Simulation summary

| formula | space group | case | method | remark | substitution energy E_sub [eV] |
|---|---|---|---|---|---|
| IrSn2 | Fm-3m | Al_Sn center, 1 in 16 | MACE-MPA-0 (machine-learned potential) | - | -0.40 |
| pyrite-type P2Si | - | B_P center, 1 in 16 | r²SCAN | doubtful: it includes the strain energy of another functional's geometry | 1.94 |
| ordered Hf0.75Zr0.25N | Pm-3m | O_N center (next to 6 Hf), 1 in 16 | MACE-MPA-0 (machine-learned potential) | - | -1.22 |
| ordered Sn0.125Ge0.625Si0.25 | P3m1 | P_Si center (site 2 of 2), 1 in 8 | LDA | - | 0.27 |
| LiSbSr | Pnma | Te_Sb center, 1 in 8 | r²SCAN | - | 0.00 |
| MoSSe | P-6m2 | As_Se center (site 1 of 2), 1 in 12 | PBE+D3(BJ) | - | 1.42 |
| MoSi6W2 | C2/m | Bi_Si center (next to 2 Mo, 5 Si and 3 W), 1 in 30 | r2SCAN+rVV10 | doubtful: it includes the strain energy of another functional's geometry | 4.31 |
| RuIrSi2 | P4/mmm | In substituting for Ir, 1 in 8 | PBEsol | - | 3.62 |
| ordered Sn0.5Ge0.5S2 | P3m1 | Ga_Sn center, 1 in 4 | LDA | doubtful: it includes the strain energy of another functional's geometry | 0.18 |
| AlIn5N6 | P3m1 | As_N center (site 1 of 6), 1 in 18 | PBE | - | 1.11 |
| ordered Sn0.25Ge0.75Se2 | P-4 | Si_Ge center (site 1 of 2), 1 in 6 | r²SCAN | doubtful: it includes the strain energy of another functional's geometry | -0.63 |
| BrCl5Li6 | P2/m | Te_Cl center (site 2 of 3), 1 in 10 | PBEsol | - | 4.03 |
| ordered Hf0.25Ti0.75O2 | C222 | S_O center (site 1 of 3), 1 in 24 | PBEsol | - | 4.03 |
| BiSb3Te6 | - | P_Te center (site 1 of 6) in a sheet, 1 in 12 | PBEsol | doubtful: it includes the strain energy of another functional's geometry | 1.19 |
| AlGaO3 | R32 | Ge_Al center, 1 in 8 | PET-OMAD-S (machine-learned potential) | - | 4.74 |
| HfO8Si2Sn | Cmm2 | Cl_O center (site 4 of 4), 1 in 16 | MACE-MPA-0+D3(BJ) (machine-learned potential) | - | 3.70 |
| Si2CGe | P3m1 | P substituting for Ge, 1 in 9 | PBEsol | - | -0.77 |
| ordered Hg0.5Zn0.5Te | P3m1 | As_Te center (next to 1 Hg and 3 Zn), 1 in 18 | PBEsol | - | 0.86 |
| ordered Si0.5Ge0.5 | P3m1 | As_Ge center (site 3 of 6), 1 in 18 | LDA | - | 0.49 |
| Pt2S2SeTe | Pm | I substituting for Se, 1 in 4 | PET-MAD-S 1.6 (machine-learned potential) | doubtful: it includes the strain energy of another functional's geometry | 0.88 |
| rhombohedral Al4C3 | - | Ge_Al center (site 1 of 2), 1 in 16 | revPBE | doubtful: it includes the strain energy of another functional's geometry | 2.37 |
| Hf2N4TiZr | P2/m | Nb_Ti center, 1 in 4 | PBEsol | doubtful: it includes the strain energy of another functional's geometry | 1.19 |
| zinc-blende GaN | F-43m | Ge_Ga center, 1 in 27 | AM05 | doubtful: it includes the strain energy of another functional's geometry | 1.98 |
| hexagonal ReB2 | P63/mmc | P substituting for B, 1 in 16 | PBE | doubtful | 1.45 |
| Al4As2Ga2PSb3 | Pm | Sn_Ga center (next to 1 As, 1 P and 2 Sb), 1 in 4 | vdW-DF-cx | doubtful: it includes the strain energy of another functional's geometry | 0.98 |
| ordered WS1.75Se0.25 | P3m1 | Bi_S center (site 7 of 7), 1 in 21 | r2SCAN+D3(BJ) | - | 3.18 |
| ordered Sn0.25Ge0.75 | P63mc | In_Ge center (next to 3 Ge and 1 Sn), 1 in 24 | PBE+D3(BJ) | doubtful: it includes the strain energy of another functional's geometry | 0.31 |
| Mo3ReS5Se3 | Pm | As_Se center (site 2 of 3), 1 in 6 | PBE+D3(BJ) | - | 0.17 |
| H2MnO2 | C2/m | Bi_Mn center, 1 in 6 | rev-vdW-DF2 | - | 2.07 |
| BeGaTa3 | C2/m | Al_Ga center, 1 in 6 | PBEsol | - | 0.36 |
| CoFeNi | I4mm | Al_Co center, 1 in 9 | r²SCAN | doubtful: it includes the strain energy of another functional's geometry | -0.90 |
| Cu2S | Cmcm | As_S center, 1 in 8 | PBE | - | 0.99 |